Simulation summary

compound, symmetry, system, theory, remark, result
HfO4Zr, Pc, "Cu_Hf center, polar orthorhombic phase, Hf and Zr in alternate (001) planes, charge +1, spin 2, about C1 symmetry, nucleus: O with 1 Cu at 1.95 Å, 1 Hf at 2.13 Å and 2 Zr at 2.15 to 2.28 Å, 1.95 Å from the atom with the most spin", r2SCAN on HSE06 geometries, "this charge is never the stable one; a lower, rearranged state exists; in a test radical the isotropic part was over 25% off the all-electron value", "¹⁷O isotropic hyperfine coupling constant -15.8 MHz; oxygen-17 anisotropic hyperfine constant b, defined by A∥ = a + 2b -8.81 MHz"
alpha-quartz O2Si, -, "(O_i–O_i) defect complex, charge 0, spin 1, about C1 symmetry, nucleus: O with 2 Si at 1.60 to 1.61 Å, 2.47 Å from the atom with the most spin", HSE06, -, "¹⁷O isotropic hyperfine coupling constant 2.35 MHz; oxygen-17 anisotropic hyperfine constant b, defined by A∥ = a + 2b 0.38 MHz; electric quadrupole interaction constant eQV_zz/h of O-17 -6.42 MHz; asymmetry of the EFG tensor 0.19; net spin within the atom's Voronoi cell 0.001 electrons; s-orbital spin population in the atom's PAW sphere -0.001 electrons"
anatase TiO2, I41/amd, "Fe on Ti's site, charge 0, spin 2, about D2d symmetry, nucleus: O with 3 Ti at 1.93 to 1.98 Å, 3.85 Å from the atom with the most spin, mean of 8 alike", DD-PBE0 on HSE06 geometries, -, "¹⁷O isotropic hyperfine coupling constant -0.12 MHz; oxygen-17 anisotropic hyperfine constant b, defined by A∥ = a + 2b -0.23 MHz; electric quadrupole interaction constant eQV_zz/h of O-17 -1.20 MHz; net spin within the atom's Voronoi cell 0.002 electrons"
GaInO4Zn, P2/m, "(Va_Zn–N_O) defect complex, Ga and Zn ordered in rows, charge -2, spin 1/2, on the O site with 2 Ga and 2 Zn at a mean 2.03 Å, about Cs symmetry, nucleus: O with 1 Ga at 2.06 Å and 3 In at 2.18 to 2.20 Å, 2.79 Å from the atom with the most spin, mean of 2 alike", HSE06, -, "¹⁷O isotropic hyperfine coupling constant -8.96 MHz; oxygen-17 anisotropic hyperfine constant b, defined by A∥ = a + 2b -4.00 MHz; electric quadrupole interaction constant eQV_zz/h of O-17 -0.72 MHz; asymmetry of the EFG tensor 0.28; net spin within the atom's Voronoi cell 0.021 electrons; s-orbital spin population in the atom's PAW sphere 0.001 electrons"
monoclinic HfO2, -, "H_i center, charge 0, spin 1/2, about C1 symmetry, nucleus: O with 1 H at 1.80 Å and 3 Hf at 2.07 to 2.15 Å, 1.8 Å from the atom with the most spin", HSE06, this charge is never the stable one, "¹⁷O isotropic hyperfine coupling constant -74.7 MHz; oxygen-17 anisotropic hyperfine constant b, defined by A∥ = a + 2b -23.2 MHz; electric quadrupole interaction constant eQV_zz/h of O-17 1.19 MHz; asymmetry of the EFG tensor 0.89; net spin within the atom's Voronoi cell 0.138 electrons; s-orbital spin population in the atom's PAW sphere 0.009 electrons"
α-Al2O3, -, "(Va_Al–Ge_Al) defect complex, charge -1, spin 1/2, about C1 symmetry, nucleus: O with 3 Al at 1.87 to 1.99 Å, with the most spin", DD-PBE0 on HSE06 geometries, -, "¹⁷O isotropic hyperfine coupling constant -60.1 MHz; oxygen-17 anisotropic hyperfine constant b, defined by A∥ = a + 2b -130 MHz; electric quadrupole interaction constant eQV_zz/h of O-17 -13.9 MHz; net spin within the atom's Voronoi cell 0.844 electrons"
BN, F-43m, "O on N's site, charge 0, spin 1/2, about Td symmetry, nucleus: O with 4 B at 1.65 Å, part of the defect, 1.65 Å from the atom with the most spin", r2SCAN on HSE06 geometries, this charge is never the stable one; may not be the lowest state of this charge; not fully relaxed; the cell is far too small for this state; in a test radical the isotropic part was over 25% off the all-electron value, "¹⁷O isotropic hyperfine coupling constant -176 MHz; oxygen-17 anisotropic hyperfine constant b, defined by A∥ = a + 2b 0.00 MHz"
Si2N2O, Cmc21, "Cu on Si's site, charge +1, spin 2, about C1 symmetry, nucleus: O with 1 Si at 1.61 Å and 1 Cu at 1.78 Å, 1.78 Å from the atom with the most spin", HSE06, -, "¹⁷O isotropic hyperfine coupling constant -10.7 MHz; oxygen-17 anisotropic hyperfine constant b, defined by A∥ = a + 2b 5.11 MHz; net spin within the atom's Voronoi cell 0.232 electrons; s-orbital spin population in the atom's PAW sphere 0.007 electrons; p-projected spin magnetization within the atom's PAW sphere 0.203 electrons"
tetragonal GeO2, -, "Al_Ge center, charge 0, spin 1/2, about Cs symmetry, nucleus: O with 3 Ge at 1.87 to 1.93 Å, 2.65 Å from the atom with the most spin, mean of 2 alike", DD-PBE0 on HSE06 geometries, -, "¹⁷O isotropic hyperfine coupling constant -1.47 MHz; oxygen-17 anisotropic hyperfine constant b, defined by A∥ = a + 2b -3.89 MHz; electric quadrupole interaction constant eQV_zz/h of O-17 7.57 MHz; net spin within the atom's Voronoi cell 0.018 electrons"
tetragonal O3SrTi, -, "Al_Ti center, charge 0, spin 1/2, about C1 symmetry, nucleus: O with 2 Ti at 1.91 to 2.04 Å and 2 Sr at 2.65 to 2.73 Å, 2.72 Å from the atom with the most spin", PBEsol on HSE06 geometries, this charge is never the stable one; some of the distortion may be the host's own, "¹⁷O isotropic hyperfine coupling constant -4.21 MHz; oxygen-17 anisotropic hyperfine constant b, defined by A∥ = a + 2b -10.9 MHz; electric quadrupole interaction constant eQV_zz/h of O-17 -1.10 MHz; net spin within the atom's Voronoi cell 0.070 electrons"
monoclinic ZrO2, P21/c, "Ge on Zr's site, charge +1, spin 1/2, about C1 symmetry, nucleus: O with 1 Ge at 1.88 Å and 2 Zr at 2.15 to 2.28 Å, 2.62 Å from the atom with the most spin", DD-PBE0 on HSE06 geometries, -, "¹⁷O isotropic hyperfine coupling constant -2.90 MHz; oxygen-17 anisotropic hyperfine constant b, defined by A∥ = a + 2b -7.04 MHz; electric quadrupole interaction constant eQV_zz/h of O-17 -5.26 MHz; net spin within the atom's Voronoi cell 0.038 electrons"
OZn, -, "O_i center, charge +1, spin 1/2, about C1 symmetry, nucleus: O with 4 Zn at 1.93 to 1.99 Å, 2.7 Å from the atom with the most spin", DD-PBE0 on HSE06 geometries, -, "¹⁷O isotropic hyperfine coupling constant -3.39 MHz; oxygen-17 anisotropic hyperfine constant b, defined by A∥ = a + 2b -2.84 MHz; electric quadrupole interaction constant eQV_zz/h of O-17 -1.22 MHz; net spin within the atom's Voronoi cell 0.015 electrons"
rutile O2Sn, P4_2/mnm, "Ga_Sn center, charge +1, spin 1, about C2v symmetry, nucleus: O with 1 Ga at 1.98 Å and 2 Sn at 2.09 Å, 2.8 Å from the atom with the most spin, mean of 2 alike", DD-PBE0 on HSE06 geometries, -, "¹⁷O isotropic hyperfine coupling constant -3.22 MHz; oxygen-17 anisotropic hyperfine constant b, defined by A∥ = a + 2b -2.94 MHz; electric quadrupole interaction constant eQV_zz/h of O-17 6.35 MHz; net spin within the atom's Voronoi cell 0.048 electrons"
β-Ga2O3, C2/m, "P on O's site, charge 0, spin 1/2, on the O site with 3 Ga at a mean 1.91 Å, about Cs symmetry, nucleus: O with 3 Ga at 1.85 to 1.95 Å, 2.83 Å from the atom with the most spin, mean of 2 alike", DD-PBE0 on HSE06 geometries, this charge is never the stable one, "¹⁷O isotropic hyperfine coupling constant -35.0 MHz; oxygen-17 anisotropic hyperfine constant b, defined by A∥ = a + 2b -8.61 MHz; electric quadrupole interaction constant eQV_zz/h of O-17 5.30 MHz; net spin within the atom's Voronoi cell 0.057 electrons"
bixbyite In2O3, -, "Y_In center, charge +1, spin 1/2, on the In site with 6 O at a mean 2.19 Å, about C2 symmetry, nucleus: O with 3 In at 2.15 to 2.26 Å, with the most spin, mean of 2 alike", HSE06, -, "¹⁷O isotropic hyperfine coupling constant -43.2 MHz; oxygen-17 anisotropic hyperfine constant b, defined by A∥ = a + 2b -73.3 MHz; electric quadrupole interaction constant eQV_zz/h of O-17 -7.50 MHz; asymmetry of the EFG tensor 0.02; net spin within the atom's Voronoi cell 0.460 electrons; s-orbital spin population in the atom's PAW sphere 0.009 electrons"
HfSiO4, I41/amd, "Si on Hf's site, charge +1, spin 1/2, about C1 symmetry, nucleus: O with 1 Si at 1.57 Å and 1 Hf at 2.05 Å, 2.57 Å from the atom with the most spin", DD-PBE0 on HSE06 geometries, "a lower, rearranged state exists", "¹⁷O isotropic hyperfine coupling constant -13.2 MHz; oxygen-17 anisotropic hyperfine constant b, defined by A∥ = a + 2b -15.1 MHz; electric quadrupole interaction constant eQV_zz/h of O-17 -3.23 MHz; net spin within the atom's Voronoi cell 0.086 electrons"